Relaxed structures from a DFT study of P on As's site at the As core of the 30° Shockley partial in GaAs (F-43m)

They can include metastable forms and reference structures, such as a clean host or a free molecule. Learned potentials proposed many of the starting structures, and made any amorphous part.

The defect in the dipole's cell (As287Ga288P, charge +2), relaxed in r2SCAN:
576
Lattice="21.4436 -19.6645 0.9696 20.3312 19.6645 -0.8532 0 0 16.0337" pbc="T T T"
As 12.494 9.406 -0.363
Ga 28.727 10.229 -0.289
As 17.189 6.123 -0.187
As 24.152 6.122 -0.155
Ga 19.509 6.935 -0.155
Ga 26.459 6.937 -0.207
As 19.485 9.391 -0.17
As 26.429 9.39 -0.214
Ga 14.828 10.212 -0.237
Ga 21.802 10.204 -0.165
As 14.855 12.675 -0.21
Ga 24.115 13.476 -0.159
As 21.913 2.851 -0.072
Ga 17.251 3.668 -0.118
Ga 24.219 3.669 -0.098
As 21.805 12.661 -0.13
Ga 17.185 13.485 -0.14
As 17.253 15.944 -0.052
As 24.14 15.932 -0.083
Ga 22.025 0.397 0.046
Ga 19.583 16.777 -0.029
P 12.958 -0.454 0.142
Ga 15.142 0.387 0.056
Ga 26.865 -2.862 0.238
Ga 12.988 -2.847 0.281
As 29.297 -6.939 0.401
As 31.644 -3.59 0.395
Ga 10.739 -6.293 0.467
Ga 31.625 -6.073 0.494
As 10.773 -3.88 0.471
As 8.399 -7 0.59
Ga 6.104 -2.9 0.713
Ga 33.998 -2.814 0.857
As 6.152 -0.426 0.852
Ga 3.913 0.445 0.962
As 41.227 -0.423 1.096
Ga 38.937 0.412 1.162
As 4.224 2.886 1.2
As 34.164 -0.371 1.286
Ga 6.586 3.689 1.262
As 6.64 6.145 1.367
Ga 34.491 3.746 1.504
As 34.53 6.188 1.539
Ga 8.986 6.927 1.556
Ga 11.329 10.251 1.616
As 11.434 2.794 1.674
As 32.193 2.989 1.678
As 13.688 6.129 1.719
Ga 29.91 6.996 1.672
As 29.893 9.435 1.692
As 9.595 -0.624 1.757
Ga 13.742 3.674 1.796
As 27.623 6.133 1.789
Ga 16.015 6.942 1.802
Ga 22.99 6.934 1.849
As 16 9.4 1.78
As 22.96 9.389 1.836
Ga 18.323 10.21 1.831
Ga 25.271 10.2 1.798
As 25.264 12.653 1.828
As 18.43 2.856 1.909
As 25.384 2.854 1.91
Ga 20.743 3.668 1.919
Ga 27.682 3.677 1.851
As 20.677 6.122 1.858
As 18.339 12.67 1.867
Ga 20.658 13.486 1.883
Ga 23.028 16.775 1.949
As 23.219 -0.421 2.048
As 30.045 -0.414 1.954
Ga 11.797 0.373 2.026
Ga 25.521 0.4 2.01
As 20.712 15.944 1.97
As 16.259 -0.417 2.103
Ga 18.561 0.406 2.062
As 18.732 -16.788 2.209
Ga 21.044 -15.956 2.171
As 21.045 -3.685 2.19
Ga 16.407 -2.868 2.217
Ga 23.359 -2.873 2.193
As 21.11 -13.501 2.253
Ga 16.501 -12.668 2.313
Ga 23.431 -12.683 2.26
As 16.505 -10.217 2.337
As 23.454 -10.226 2.29
Ga 18.815 -9.405 2.292
Ga 25.779 -9.415 2.333
As 18.792 -6.951 2.274
As 25.771 -6.958 2.307
Ga 14.153 -6.147 2.344
Ga 21.106 -6.139 2.258
As 14.11 -3.688 2.293
As 28.054 -3.682 2.285
Ga 30.375 -2.826 2.322
Ga 28.097 -6.139 2.379
Ga 9.56 -3.011 2.402
Ga 32.17 0.65 2.384
As 30.452 -10.261 2.483
Ga 11.878 -9.44 2.466
As 11.863 -6.996 2.493
As 32.794 -6.937 2.534
Ga 7.236 -6.201 2.609
As 7.254 -3.756 2.663
Ga 7.504 0.418 2.741
Ga 35.134 -6.154 2.752
As 35.191 -3.694 2.842
Ga 37.544 -2.893 2.929
As 2.838 -0.424 2.969
Ga 0.554 0.422 3.033
As 37.791 -0.438 3.148
Ga 35.506 0.365 3.254
As 7.8 2.829 3.255
As 35.619 2.854 3.463
Ga 10.178 3.575 3.602
As 10.168 6.063 3.59
Ga 33.382 6.989 3.562
As 12.494 9.403 3.647
Ga 31.087 3.845 3.691
As 31.053 6.259 3.68
Ga 12.493 6.928 3.698
Ga 28.738 10.223 3.716
As 14.926 2.853 3.844
As 28.844 2.857 3.843
As 17.188 6.125 3.823
Ga 26.465 6.946 3.798
As 19.488 9.394 3.838
As 26.432 9.398 3.792
Ga 14.825 10.216 3.772
Ga 21.805 10.208 3.843
As 14.846 12.681 3.801
Ga 24.131 13.486 3.848
As 21.916 2.853 3.933
Ga 17.251 3.67 3.894
Ga 24.22 3.668 3.909
As 24.158 6.124 3.851
Ga 19.509 6.937 3.854
As 21.817 12.668 3.876
Ga 17.176 13.486 3.873
As 24.184 15.947 3.922
Ga 22.056 0.4 4.041
Ga 28.916 0.376 3.98
As 17.235 15.945 3.969
Ga 19.562 16.774 3.985
As 19.758 -0.417 4.058
As 26.629 -0.425 4.058
Ga 15.058 0.407 4.087
As 22.187 -16.781 4.171
Ga 17.579 -15.962 4.227
Ga 24.517 -15.95 4.18
As 17.578 -3.689 4.217
As 24.533 -3.692 4.22
Ga 19.88 -2.87 4.184
As 12.735 -0.436 4.18
As 17.643 -13.504 4.302
As 24.588 -13.496 4.268
Ga 19.954 -12.682 4.264
Ga 26.921 -12.684 4.331
As 19.969 -10.225 4.294
Ga 15.35 -9.407 4.35
Ga 22.287 -9.411 4.29
As 15.326 -6.956 4.335
As 22.27 -6.955 4.272
Ga 17.633 -6.142 4.279
Ga 24.591 -6.147 4.296
Ga 12.944 -2.883 4.296
Ga 26.853 -2.87 4.255
As 13.052 -10.24 4.438
As 26.954 -10.223 4.351
As 29.301 -6.936 4.409
As 31.661 -3.587 4.399
Ga 29.289 -9.41 4.46
Ga 10.673 -6.14 4.485
Ga 31.631 -6.071 4.5
As 10.639 -3.661 4.496
As 8.385 -6.993 4.599
Ga 6.173 -2.901 4.715
As 6.421 -0.437 4.811
Ga 34.039 -2.85 4.852
Ga 4.096 0.418 4.933
Ga 32.254 0.645 4.868
As 41.156 -0.424 5.125
Ga 38.867 0.416 5.205
As 4.252 2.874 5.198
As 34.38 -0.436 5.282
Ga 6.601 3.678 5.256
As 6.65 6.138 5.364
Ga 34.512 3.752 5.483
As 34.538 6.191 5.548
As 32.23 2.971 5.642
Ga 8.991 6.924 5.555
Ga 11.329 10.252 5.624
As 11.387 2.785 5.713
As 13.677 6.113 5.732
Ga 29.905 7.003 5.71
As 29.891 9.44 5.712
Ga 13.725 3.649 5.814
Ga 27.673 3.681 5.829
As 27.618 6.137 5.797
Ga 16.007 6.934 5.811
As 15.996 9.394 5.786
As 22.959 9.387 5.844
Ga 18.322 10.206 5.838
Ga 25.269 10.196 5.808
As 25.257 12.647 5.842
As 18.438 2.857 5.915
As 25.376 2.853 5.92
Ga 20.749 3.669 5.926
As 20.68 6.123 5.864
Ga 22.993 6.933 5.854
As 18.342 12.665 5.871
Ga 20.661 13.485 5.887
Ga 23.035 16.781 5.942
As 30.243 -0.357 5.95
Ga 18.593 0.406 6.041
Ga 25.483 0.398 6.047
As 20.719 15.944 5.967
As 16.302 -0.421 6.061
As 23.19 -0.423 6.074
As 18.718 -16.786 6.222
Ga 21.034 -15.953 6.183
As 21.041 -3.686 6.204
Ga 16.412 -2.874 6.21
Ga 23.354 -2.875 6.205
As 21.106 -13.498 6.263
Ga 16.506 -12.664 6.318
Ga 23.426 -12.675 6.271
As 16.506 -10.214 6.348
As 23.455 -10.219 6.299
Ga 18.816 -9.404 6.303
Ga 25.782 -9.407 6.343
As 18.79 -6.951 6.288
As 25.779 -6.948 6.315
Ga 14.162 -6.162 6.345
Ga 21.103 -6.14 6.27
As 14.12 -3.709 6.282
As 28.078 -3.663 6.29
Ga 30.404 -2.79 6.32
Ga 11.628 0.384 6.261
Ga 11.878 -9.445 6.441
As 11.866 -7.003 6.434
Ga 28.109 -6.125 6.386
As 30.454 -10.264 6.488
As 32.79 -6.936 6.545
Ga 7.229 -6.214 6.628
Ga 9.525 -3.008 6.62
As 7.226 -3.774 6.709
Ga 35.129 -6.152 6.772
As 35.176 -3.691 6.878
As 2.875 -0.416 6.909
Ga 7.354 0.436 6.942
Ga 37.524 -2.881 6.95
Ga 0.585 0.423 6.989
As 9.519 -0.615 7.25
As 37.708 -0.419 7.204
Ga 35.41 0.44 7.342
As 7.76 2.854 7.285
As 35.601 2.899 7.483
Ga 10.15 3.603 7.63
As 10.156 6.081 7.604
Ga 33.374 6.993 7.569
Ga 31.089 3.726 7.678
As 31.072 6.178 7.679
Ga 12.489 6.932 7.707
As 12.494 9.405 7.655
Ga 28.724 10.222 7.727
As 28.816 2.881 7.842
As 17.194 6.133 7.83
Ga 26.458 6.935 7.81
As 19.487 9.395 7.847
As 26.426 9.387 7.803
Ga 14.828 10.212 7.779
As 14.855 12.675 7.807
Ga 29 0.436 7.914
As 14.948 2.852 7.852
As 21.913 2.851 7.945
Ga 17.26 3.68 7.898
Ga 24.219 3.668 7.919
As 24.151 6.121 7.862
Ga 19.514 6.94 7.861
Ga 21.803 10.205 7.852
As 21.805 12.663 7.886
Ga 17.185 13.485 7.876
Ga 24.115 13.476 7.858
As 24.139 15.932 7.934
As 26.699 -0.412 8.034
As 17.253 15.944 7.965
Ga 19.582 16.777 7.988
As 19.724 -0.416 8.082
Ga 15.213 0.413 8.07
Ga 22.027 0.397 8.063
As 22.195 -16.782 8.17
Ga 17.578 -15.956 8.243
Ga 24.525 -15.953 8.177
As 17.563 -3.685 8.228
As 24.543 -3.684 8.226
Ga 19.868 -2.868 8.195
As 12.967 -0.456 8.157
As 17.641 -13.499 8.313
As 24.592 -13.499 8.268
Ga 19.953 -12.68 8.275
Ga 26.927 -12.695 8.332
As 19.973 -10.224 8.303
Ga 22.289 -9.408 8.3
As 22.275 -6.952 8.28
Ga 17.622 -6.14 8.29
Ga 24.597 -6.141 8.303
Ga 12.988 -2.917 8.301
Ga 26.864 -2.862 8.255
As 13.031 -10.222 8.447
As 26.955 -10.231 8.357
Ga 15.34 -9.411 8.361
As 15.314 -6.959 8.352
As 29.297 -6.941 8.418
As 31.644 -3.59 8.411
Ga 29.289 -9.416 8.467
Ga 10.731 -6.306 8.484
Ga 31.625 -6.073 8.511
As 10.758 -3.897 8.489
As 8.393 -7.008 8.607
Ga 6.102 -2.9 8.729
Ga 33.998 -2.814 8.874
As 6.142 -0.427 8.87
Ga 3.906 0.445 8.98
As 41.227 -0.423 9.113
Ga 38.937 0.412 9.179
As 4.222 2.886 9.217
As 34.165 -0.371 9.303
Ga 6.585 3.688 9.28
As 6.639 6.145 9.385
Ga 34.491 3.746 9.521
As 34.53 6.188 9.557
Ga 8.986 6.925 9.575
Ga 11.329 10.25 9.633
As 11.429 2.807 9.7
As 32.193 2.989 9.695
As 13.689 6.129 9.737
Ga 29.91 6.994 9.689
As 29.892 9.433 9.709
As 9.583 -0.623 9.778
Ga 13.745 3.673 9.815
As 27.623 6.132 9.806
Ga 16.015 6.944 9.82
As 16 9.401 9.797
Ga 18.323 10.211 9.848
Ga 25.27 10.2 9.815
As 25.263 12.653 9.845
As 18.432 2.857 9.927
As 25.383 2.853 9.928
Ga 20.745 3.669 9.936
Ga 27.682 3.676 9.868
As 20.678 6.123 9.875
Ga 22.991 6.934 9.866
As 22.96 9.389 9.853
As 18.339 12.67 9.884
Ga 20.658 13.486 9.901
As 30.045 -0.413 9.971
Ga 25.52 0.399 10.028
As 20.711 15.944 9.987
Ga 23.027 16.775 9.966
As 16.277 -0.416 10.129
As 23.217 -0.42 10.068
Ga 11.765 0.395 10.097
Ga 18.575 0.407 10.086
As 18.732 -16.788 10.225
Ga 21.043 -15.955 10.188
As 21.045 -3.684 10.208
Ga 16.41 -2.869 10.233
Ga 23.359 -2.873 10.21
As 21.11 -13.501 10.269
Ga 16.501 -12.667 10.331
Ga 23.431 -12.683 10.277
As 23.454 -10.226 10.307
Ga 18.815 -9.405 10.309
Ga 25.779 -9.415 10.35
As 18.792 -6.951 10.292
As 25.771 -6.958 10.323
Ga 21.105 -6.139 10.275
As 14.117 -3.704 10.32
As 28.054 -3.683 10.302
Ga 30.375 -2.826 10.339
As 16.504 -10.216 10.356
Ga 14.157 -6.158 10.368
Ga 28.097 -6.139 10.395
Ga 9.558 -3.011 10.42
Ga 32.17 0.65 10.4
As 30.452 -10.263 10.501
Ga 11.878 -9.442 10.483
As 11.863 -6.999 10.51
As 32.794 -6.938 10.551
Ga 7.234 -6.202 10.626
As 7.251 -3.757 10.68
Ga 35.134 -6.154 10.769
Ga 7.496 0.415 10.758
As 35.191 -3.694 10.859
Ga 37.544 -2.893 10.946
As 2.837 -0.424 10.989
Ga 0.553 0.422 11.051
As 37.792 -0.438 11.165
Ga 35.506 0.364 11.271
As 7.799 2.827 11.273
As 35.619 2.854 11.48
Ga 10.176 3.576 11.631
As 10.166 6.064 11.613
Ga 33.382 6.989 11.58
Ga 31.087 3.845 11.708
As 31.053 6.259 11.698
Ga 12.492 6.927 11.716
As 12.494 9.403 11.664
Ga 28.738 10.223 11.733
As 17.188 6.125 11.84
Ga 26.465 6.946 11.815
As 26.432 9.398 11.809
Ga 14.825 10.216 11.789
As 14.846 12.681 11.819
As 14.926 2.852 11.863
As 28.844 2.857 11.86
Ga 17.251 3.67 11.91
Ga 24.22 3.668 11.926
As 24.158 6.123 11.868
Ga 19.509 6.937 11.871
As 19.488 9.394 11.855
Ga 21.805 10.208 11.86
As 21.817 12.668 11.893
Ga 17.176 13.485 11.89
Ga 24.131 13.486 11.866
As 24.183 15.947 11.939
Ga 28.917 0.376 11.997
As 21.916 2.852 11.951
As 17.235 15.945 11.986
Ga 19.562 16.774 12.002
As 19.757 -0.417 12.086
As 26.629 -0.425 12.075
Ga 15.058 0.406 12.104
Ga 22.056 0.4 12.063
As 22.186 -16.781 12.188
Ga 17.579 -15.962 12.244
Ga 24.516 -15.95 12.197
As 17.578 -3.689 12.234
As 24.534 -3.692 12.237
Ga 19.88 -2.87 12.203
As 12.736 -0.437 12.225
As 17.643 -13.504 12.319
As 24.588 -13.496 12.285
Ga 19.954 -12.682 12.281
Ga 26.921 -12.684 12.348
As 19.97 -10.225 12.311
Ga 22.287 -9.411 12.307
As 22.27 -6.955 12.289
Ga 17.633 -6.142 12.298
Ga 24.591 -6.147 12.313
Ga 12.944 -2.884 12.313
Ga 26.853 -2.87 12.271
As 26.954 -10.223 12.368
Ga 15.35 -9.407 12.371
As 15.326 -6.956 12.362
As 29.301 -6.936 12.425
As 31.661 -3.587 12.416
As 13.052 -10.24 12.456
Ga 29.289 -9.409 12.477
Ga 10.672 -6.141 12.5
Ga 31.631 -6.071 12.517
As 10.639 -3.662 12.512
As 8.385 -6.994 12.615
Ga 6.173 -2.902 12.732
As 6.421 -0.438 12.831
Ga 34.039 -2.85 12.868
Ga 32.254 0.645 12.884
Ga 4.096 0.418 12.952
As 41.156 -0.424 13.144
Ga 38.867 0.415 13.222
As 4.252 2.875 13.216
As 34.38 -0.437 13.299
Ga 6.601 3.679 13.273
As 6.649 6.139 13.381
Ga 34.512 3.751 13.5
As 34.538 6.191 13.565
Ga 8.99 6.928 13.575
Ga 11.329 10.253 13.641
As 11.395 2.764 13.74
As 32.23 2.97 13.659
As 13.676 6.111 13.75
Ga 29.905 7.004 13.727
As 29.892 9.442 13.729
Ga 13.721 3.647 13.834
Ga 27.674 3.681 13.847
As 27.618 6.137 13.814
Ga 16.006 6.932 13.828
As 15.996 9.393 13.803
Ga 25.269 10.196 13.825
As 18.435 2.856 13.932
As 25.377 2.853 13.937
Ga 20.747 3.668 13.944
As 20.679 6.122 13.882
Ga 22.992 6.933 13.871
As 22.959 9.387 13.861
Ga 18.321 10.205 13.855
As 25.258 12.647 13.859
As 18.342 12.665 13.888
Ga 20.661 13.484 13.904
As 30.243 -0.357 13.967
As 20.719 15.944 13.984
Ga 23.035 16.78 13.959
As 16.283 -0.421 14.089
As 23.192 -0.423 14.093
Ga 18.579 0.406 14.066
Ga 25.484 0.399 14.065
As 18.718 -16.786 14.238
Ga 21.034 -15.953 14.2
As 21.041 -3.686 14.222
Ga 16.41 -2.872 14.225
Ga 23.354 -2.875 14.222
As 21.106 -13.498 14.28
Ga 16.507 -12.665 14.336
Ga 23.426 -12.675 14.287
As 23.455 -10.22 14.315
Ga 18.816 -9.404 14.32
As 18.79 -6.951 14.306
As 25.779 -6.948 14.332
Ga 21.103 -6.14 14.287
As 14.114 -3.692 14.308
As 28.078 -3.662 14.306
Ga 30.404 -2.79 14.337
Ga 11.664 0.362 14.332
As 16.507 -10.215 14.367
Ga 25.782 -9.407 14.36
Ga 14.158 -6.15 14.369
Ga 28.109 -6.125 14.402
As 30.453 -10.261 14.506
Ga 11.878 -9.443 14.458
As 11.866 -7.001 14.451
As 32.79 -6.936 14.561
Ga 7.23 -6.213 14.645
Ga 9.526 -3.009 14.637
As 7.227 -3.773 14.726
Ga 35.129 -6.152 14.789
As 35.176 -3.691 14.895
As 2.877 -0.416 14.928
Ga 37.524 -2.881 14.967
Ga 0.587 0.423 15.007
Ga 7.364 0.439 14.957
As 37.708 -0.419 15.221
As 9.53 -0.617 15.272
As 7.764 2.857 15.3
Ga 35.409 0.44 15.359
As 35.601 2.898 15.5
Ga 10.156 3.602 15.646
As 10.157 6.081 15.62
Ga 33.374 6.994 15.586
Ga 31.089 3.726 15.695
As 31.072 6.179 15.696
Ga 12.489 6.932 15.723
Ga 29.002 0.436 15.931
As 14.936 2.836 15.869
As 28.817 2.881 15.858
As 19.721 -0.416 16.099
As 26.701 -0.412 16.051
As 22.195 -16.782 16.187
Ga 24.525 -15.953 16.194
As 17.56 -3.683 16.245
As 24.544 -3.685 16.243
Ga 19.867 -2.869 16.212
Ga 17.578 -15.957 16.26
As 17.642 -13.5 16.33
As 24.591 -13.499 16.285
Ga 19.953 -12.681 16.292
Ga 26.926 -12.694 16.349
As 19.973 -10.224 16.32
Ga 22.29 -9.409 16.317
As 22.276 -6.953 16.297
Ga 17.622 -6.138 16.307
Ga 24.597 -6.141 16.32
As 26.955 -10.23 16.374
Ga 15.34 -9.409 16.378
As 15.314 -6.956 16.369
As 13.031 -10.221 16.464
Ga 29.288 -9.414 16.484
